First-principles data

formula, symmetry, case, theory, remark, surface energy [J/m2]
CdSnO3, Pnma, "(001) surface, 8.3 Å film", GGA-PBE, -, 1.0
GaN, -, "(10-10) facet, film 11.0 angstroms in thickness", vdW-DF-cx, doubtful: it includes the strain energy of another functional's geometry, 2.0
eta2-AlCu, C2/m, "(100) surface, 3.9 Å film", PET-OMAD-S (machine-learned potential), -, 1.5
Ag₂CuAl₂, "Immm, no. 71", "(0 0 1) facet, film 6.8 angstroms in thickness", PET-MAD-S 1.6 (machine-learned potential), -, 1.3